Simulation summary

Q: What does r²SCAN+rVV10 give for polar orthorhombic ZrO<sub>2</sub> (space group Pca2_1) with 6.25% of the cations replaced by Ge and 6.25% by Ti (stress-free, one Zr<sub>28</sub>Ge<sub>2</sub>Ti<sub>2</sub>O<sub>64</sub> SQS, homogeneous ferroelectric reversal, oxygen shifting across the cation planes via the Pbcm phase) (remark: the polar phase is strongly distorted)?
A: The transition-state volume per cation is 32.41 Å³ and the calculated bandgap energy (at the transition state) is 3.52 eV.

Q: What does r²SCAN+rVV10 give for wurtzite GaN co-doped with Be (12.5% of cation sites) and Hf (12.5% of cation sites) (zero stress, one Ga<sub>36</sub>Be<sub>6</sub>Hf<sub>6</sub>N<sub>48</sub> SQS supercell, best unconstrained minimum-energy path found for switching 48 f.u.)?
A: The transition-state volume per cation is 23.06 Å³, the axial ratio c/a at the transition state is 1.613 and the calculated bandgap energy (at the transition state) is 2.25 eV.